rigid-ion Morse (force field) run on orthorhombic perovskite O3SrZr [Pnma], uniaxial strain ε = +1.2% along [100] finished: energy relative to the unstrained structure = 1.273 meV/atom, uniaxial stress σ (positive in tension) = 2.434 GPa
PBEsol run on cubic Cs2F6NaZn [Fm-3m], under biaxial strain of +1% in the (111) plane, other dimensions fixed finished: energy relative to the unstrained structure = 0.936 meV/atom, half-trace of the in-plane stress tensor (compression negative) = 0.882 GPa
rigid-ion Morse (force field) run on Ca2MnO3 [Immm], +1.2% uniaxial strain along [010] finished: energy relative to the unstrained structure = 1.303 meV/atom, uniaxial stress σ (positive in tension) = 2.663 GPa
MACE-MPA-0 (machine-learned potential) run on hexagonal IrNi5 [P-62m], under biaxial strain of +0.75% in the (0001) plane finished: energy relative to the unstrained structure = 1.811 meV/atom, half-trace of the in-plane stress tensor (compression negative) = 3.271 GPa
r2SCAN run on triclinic O2Si [P1], uniaxial strain ε = +1% along [100] finished: energy relative to the unstrained structure = 0.502 meV/atom, uniaxial stress σ (positive in tension) = 1.154 GPa
LDA run on rhombohedral Sb2Se2Te [R-3m], uniaxial strain ε = -1% along [11-20] finished: energy relative to the unstrained structure = 0.554 meV/atom, uniaxial stress σ (positive in tension) = -0.633 GPa
PBEsol run on Ni4SiGe3 [Pm], -1.5% biaxial strain in the (010) plane (remark: doubtful) finished: energy relative to the unstrained structure = 3.524 meV/atom
PBEsol run on cubic GeNi2S4 [Fd-3m], under biaxial strain of -3% in the (001) plane (remark: doubtful) finished: energy relative to the unstrained structure = 4.615 meV/atom
PET-OMAD-S (machine-learned potential) run on tetragonal AgAl3Ga3Sr [P4mm], under biaxial strain of -0.5% in the (100) plane finished: energy relative to the unstrained structure = 0.315 meV/atom, half-trace of the in-plane stress tensor (compression negative) = -0.560 GPa
PBEsol run on trigonal STe2Zn3 [P3m1], [1-100] axis strained by +1%, remaining dimensions unchanged finished: energy relative to the unstrained structure = 0.540 meV/atom, uniaxial stress σ (positive in tension) = 0.871 GPa
PET-OMat-S (machine-learned potential) run on tetragonal Al2MnPt4V [P4mm], [100], [001] shear strain component = +2.25% finished: energy relative to the unstrained structure = 1.837 meV/atom, τ = 1.761 GPa
LDA run on hexagonal La2O2S, under biaxial strain of +4.5% in the (0001) plane, other dimensions fixed finished: energy relative to the unstrained structure = 57.70 meV/atom, half-trace of the in-plane stress tensor (compression negative) = 9.579 GPa
PBEsol run on KRuO3 [R-3], +1.5% biaxial strain in the (0001) plane finished: energy relative to the unstrained structure = 5.150 meV/atom, half-trace of the in-plane stress tensor (compression negative) = 4.290 GPa
PET-OMat-S (machine-learned potential) run on CoNi2Cu3Al6 [Pm], +4.5% biaxial strain in the (001) plane finished: energy relative to the unstrained structure = 27.74 meV/atom, half-trace of the in-plane stress tensor (compression negative) = 7.747 GPa
EAM (force field) run on rhombohedral Co2Fe5Pt [R3m], under biaxial strain of +4.5% in the (0001) plane finished: energy relative to the unstrained structure = 56.37 meV/atom, half-trace of the in-plane stress tensor (compression negative) = 15.98 GPa
rigid-ion Morse (force field) run on orthorhombic BaO5Ti2 [Pnma], under biaxial strain of +1.5% in the (100) plane finished: energy relative to the unstrained structure = 3.432 meV/atom, half-trace of the in-plane stress tensor (compression negative) = 2.609 GPa
MACE-MPA-0 (machine-learned potential) run on cubic ordered Zr0.75Ti0.25O2 [P-43m], under biaxial strain of -1.2% in the (001) plane finished: energy relative to the unstrained structure = 3.927 meV/atom, half-trace of the in-plane stress tensor (compression negative) = -4.665 GPa
MACE-MPA-0 (machine-learned potential) run on tetragonal Al3Cu2Pd [P4/mmm], under biaxial strain of +0.8% in the (001) plane finished: energy relative to the unstrained structure = 0.583 meV/atom, half-trace of the in-plane stress tensor (compression negative) = 0.875 GPa
PET-OMat-S (machine-learned potential) run on Ta6NbWC4N4 [Fmm2], -1% uniaxial strain along [010] finished: energy relative to the unstrained structure = 1.745 meV/atom, uniaxial stress σ (positive in tension) = -5.097 GPa
PET-OMat-S (machine-learned potential) run on VCo3 [Pm-3m], +0.8% biaxial strain in the (001) plane finished: energy relative to the unstrained structure = 1.366 meV/atom, half-trace of the in-plane stress tensor (compression negative) = 2.472 GPa
PET-OMat-S (machine-learned potential) run on rhombohedral CoFe4In2 [R-3m], uniaxial strain ε = -0.75% along [0001] finished: energy relative to the unstrained structure = 0.454 meV/atom, uniaxial stress σ (positive in tension) = -1.417 GPa
PET-MAD-S 1.6 (machine-learned potential) run on β-P2W, [100], [001] shear strain component = +3.6% finished: energy relative to the unstrained structure = 8.939 meV/atom, τ = 5.399 GPa
r2SCAN run on monoclinic ordered Cd0.25Hg0.25Zn0.5Te [Cm], under biaxial strain of +0.5% in the (001) plane finished: energy relative to the unstrained structure = 0.327 meV/atom, half-trace of the in-plane stress tensor (compression negative) = 0.327 GPa
PBEsol run on rhombohedral Ag3NO3Se [R3c], uniaxial strain ε = +0.5% along [1-100] finished: energy relative to the unstrained structure = 0.027 meV/atom, uniaxial stress σ (positive in tension) = 0.136 GPa
r2SCAN run on Ba2CoZnO2S2 [P3m1], +3.6% biaxial strain in the (0001) plane (remark: doubtful) finished: energy relative to the unstrained structure = 17.18 meV/atom
PET-OMat-S (machine-learned potential) run on La4Pb2O [I4/mmm], -2.4% uniaxial strain along [100] finished: energy relative to the unstrained structure = 3.761 meV/atom, uniaxial stress σ (positive in tension) = -1.657 GPa
MACE-MPA-0 (machine-learned potential) run on orthorhombic B4CrW3 [Imm2], uniaxial strain ε = -1.5% along [100] finished: energy relative to the unstrained structure = 3.111 meV/atom, uniaxial stress σ (positive in tension) = -6.719 GPa
PET-OMAD-S (machine-learned potential) run on eta-AuSn4 [Ccce], [100], [010] shear strain component = +4.5% finished: energy relative to the unstrained structure = 1.152 meV/atom, τ = 0.323 GPa
AM05 run on Sn4S3Te [Amm2], +1.6% biaxial strain in the (100) plane, other dimensions held finished: energy relative to the unstrained structure = 4.491 meV/atom, half-trace of the in-plane stress tensor (compression negative) = 1.625 GPa
MACE-MPA-0 (machine-learned potential) run on HfSiO4 [Cmmm], -2.4% biaxial strain in the (010) plane finished: energy relative to the unstrained structure = 27.62 meV/atom, half-trace of the in-plane stress tensor (compression negative) = -19.24 GPa
MACE-MPA-0+D3(BJ) (machine-learned potential) run on Bi2O3 [P-421c], +1% uniaxial strain along [110], other dimensions held finished: energy relative to the unstrained structure = 0.348 meV/atom, uniaxial stress σ (positive in tension) = 0.629 GPa
r²SCAN+D3(BJ)-ATM run on cubic Na2O [Fd-3m], under biaxial strain of +2% in the (111) plane finished: energy relative to the unstrained structure = 2.002 meV/atom, half-trace of the in-plane stress tensor (compression negative) = 0.405 GPa